DFT results

CHCHO* + O* → CHCO* + OH* on Ir(100) / harmonic transition-state theory on r²SCAN+rVV10//rev-vdW-DF2 (remark: the same calculation in rev-vdW-DF2 missed its lab check on barriers; a much lower path may exist) / common logarithm of the rate constant of the forward reaction in s⁻¹ per site, at 200 °C and unit coverages: -2.7 / common logarithm of the rate constant of the forward reaction in s⁻¹ per site, at 300 °C and unit coverages: 0.3 / common logarithm of the rate constant of the forward reaction in s⁻¹ per site, at 400 °C and unit coverages: 2.4 / 300 °C reverse rate constant per site at unit coverages, log10(k/s⁻¹): -2.2
cleavage of WOCl₄* into WCl₄* + O* on a tetragonal WSi₂(112) slab terminated by Si and pre-covered by 3.2 N(CH₃)₂ per nm², periodic surface cell of 1.24 square nanometres / harmonic transition-state theory on optB88-vdW//rev-vdW-DF2 (remark: the same calculation in rev-vdW-DF2 missed its lab check on clean surfaces' barriers; the barrier may be far too high, as the path may not begin at the reactant's lowest pose; the surface itself rearranges; the path may rise further; only an estimate, as no saddle converged; may be too fast, as any rise to the separated fragments isn't counted) / log10 of the rate constant of the forward reaction in s⁻¹ at 200 °C: -2.1 / log10 of the rate constant of the forward reaction in s⁻¹ at 300 °C: 0.5 / log10 of the rate constant of the forward reaction in s⁻¹ at 400 °C: 2.4
the reaction SiHCl3* → SiHCl2* + Cl* on Si-terminated C54-TiSi2(111) precovered with 8.8 CH3 per nm², 1.36 nm² cell / harmonic transition-state theory on rev-vdW-DF2 (remark: this method missed its lab check on clean surfaces' barriers; the surface itself rearranges; the layer rearranges into a higher form than its reference, and a lower one may exist; may include a further rebuilding of the surface; a lower path may have been missed; may be too fast, as any rise to the separated fragments isn't counted) / log10 of the rate constant of the forward reaction in s⁻¹ at 200 °C: -10.4 / log10 of the rate constant of the forward reaction in s⁻¹ at 300 °C: -6.5 / log10 of the rate constant of the forward reaction in s⁻¹ at 400 °C: -3.7 / decadic logarithm of the reactive sticking coefficient at 300 °C in the absence of blocking by the layer: -19.6
the reaction (CH3)2NNH2* → CH3N(CH2)NH2* + H* on Mo(110) precovered with 10.7 F per nm², 1.12 nm² cell / harmonic transition-state theory on optB88-vdW//rev-vdW-DF2 (remark: the same calculation in rev-vdW-DF2 missed its lab check on clean surfaces' barriers; the layer rearranges into a higher form than its reference, and a lower one may exist; the layer has a lower arrangement that the search missed; the barrier may be too high, as the path starts above the reactants' lowest state; may be too fast, as any rise to the separated fragments isn't counted) / log10 of the rate constant of the forward reaction in s⁻¹ at 200 °C: 4.9 / log10 of the rate constant of the forward reaction in s⁻¹ at 300 °C: 6.4 / log10 of the rate constant of the forward reaction in s⁻¹ at 400 °C: 7.3
the reaction Co(CO)3(NO)* → Co(CO)3* + NO* on Si-terminated CoSi2(111) precovered with 3.6 CO per nm², 1.12 nm² cell / harmonic transition-state theory on RPBE//rev-vdW-DF2 (remark: the path may rise further; only an estimate, as no saddle converged; may be too fast, as any rise to the separated fragments isn't counted; the reactant is unbound in this method, so this means little) / log10 of the rate constant of the forward reaction in s⁻¹ at 200 °C: 5.9 / log10 of the rate constant of the forward reaction in s⁻¹ at 300 °C: 7.0 / log10 of the rate constant of the forward reaction in s⁻¹ at 400 °C: 7.9
reaction Rh(CH2CHCHCH2)(Cp)* + O* → Rh(Cp)* + CH2CHCHCH2O* on Rh(111) / harmonic transition-state theory on RPBE//rev-vdW-DF2 (remark: an adsorbate's ring lies on the surface, and has nearly left its metal; DFT didn't follow the whole path) / common logarithm of the rate constant of the forward reaction in s⁻¹ per site, at 200 °C and unit coverages: -14.2 / common logarithm of the rate constant of the forward reaction in s⁻¹ per site, at 300 °C and unit coverages: -9.6 / common logarithm of the rate constant of the forward reaction in s⁻¹ per site, at 400 °C and unit coverages: -6.3
reaction NiCp2* → Ni(cyclo[CCHCHCHCH])(Cp)* + H* on Al-terminated Ni2Al3(10-11) / harmonic transition-state theory on rev-vdW-DF2 (remark: this method missed its lab check on barriers) / log10 of the rate constant of the forward reaction in s⁻¹ at 200 °C: 0.3 / log10 of the rate constant of the forward reaction in s⁻¹ at 300 °C: 2.6 / log10 of the rate constant of the forward reaction in s⁻¹ at 400 °C: 4.2 / 300 °C reverse rate constant per site at unit coverages, log10(k/s⁻¹): -19.6 / log10 of the reaction probability per incident gas molecule at 300 °C: -0.1
the reaction CH3OH* → CH3O* + H* on Ru(0001) precovered with 2.9 CH2CHCH2 per nm², 1.02 nm² cell / harmonic transition-state theory on rev-vdW-DF2 (remark: this method missed its lab check on clean surfaces' barriers) / log10 of the rate constant of the forward reaction in s⁻¹ at 200 °C: 7.5 / log10 of the rate constant of the forward reaction in s⁻¹ at 300 °C: 8.1 / log10 of the rate constant of the forward reaction in s⁻¹ at 400 °C: 8.5 / 300 °C reverse rate constant per site at unit coverages, log10(k/s⁻¹): 2.5
the reaction RuCl2(CO)3* + AlH3* → RuCl(CO)3* + AlH3Cl* on Al/Ru-terminated RuAl(110) / harmonic transition-state theory on RPBE//rev-vdW-DF2 (remark: a much lower path may exist; the path's real top is probably higher; only an estimate, as no saddle converged) / common logarithm of the rate constant of the forward reaction in s⁻¹ per site, at 200 °C and unit coverages: -10.8 / common logarithm of the rate constant of the forward reaction in s⁻¹ per site, at 300 °C and unit coverages: -6.5 / common logarithm of the rate constant of the forward reaction in s⁻¹ per site, at 400 °C and unit coverages: -3.6 / 300 °C reverse rate constant per site at unit coverages, log10(k/s⁻¹): -9.3
decomposition of adsorbed TaNI₃ to adsorbed TaNI₂ and adsorbed I on the nitrogen-terminated (101̄1) face of ε-TaN / harmonic transition-state theory on r²SCAN+rVV10//rev-vdW-DF2 (remark: the same calculation in rev-vdW-DF2 missed its lab check on barriers; the saddle has no imaginary mode on a rigid slab) / log10 of the rate constant of the forward reaction in s⁻¹ at 200 °C: 12.2 / log10 of the rate constant of the forward reaction in s⁻¹ at 300 °C: 12.2 / log10 of the rate constant of the forward reaction in s⁻¹ at 400 °C: 12.2 / 300 °C reverse rate constant per site at unit coverages, log10(k/s⁻¹): 6.1
reaction Co(acac)3* + H* → Co(acac)2* + Hacac* on Co/Si-terminated CoSi(100) precovered with 10.2 H per nm², 1.56 nm² cell, Hacac: acetylacetone (enol), acac: acetylacetonate / harmonic transition-state theory on rev-vdW-DF2 (remark: this method missed its lab check on clean surfaces' barriers; the barrier may be too low, as DFT didn't follow the whole path; DFT didn't follow the whole path; may be too fast, as any rise to the separated fragments isn't counted) / common logarithm of the rate constant of the forward reaction in s⁻¹ per site, at 200 °C and unit coverages: 2.1 / common logarithm of the rate constant of the forward reaction in s⁻¹ per site, at 300 °C and unit coverages: 3.5 / common logarithm of the rate constant of the forward reaction in s⁻¹ per site, at 400 °C and unit coverages: 4.6
the reaction WO(C6H6)* → W(C6H6)* + O* on W(110) / harmonic transition-state theory on optB88-vdW//rev-vdW-DF2 (remark: the same calculation in rev-vdW-DF2 missed its lab check on barriers; an adsorbate's ring lies on the surface, and has nearly left its metal; the barrier may be far too high, as the path may not begin at the reactant's lowest pose) / log10 of the rate constant of the forward reaction in s⁻¹ at 200 °C: 1.6 / log10 of the rate constant of the forward reaction in s⁻¹ at 300 °C: 3.6 / log10 of the rate constant of the forward reaction in s⁻¹ at 400 °C: 5.1 / 300 °C reverse rate constant per site at unit coverages, log10(k/s⁻¹): 4.1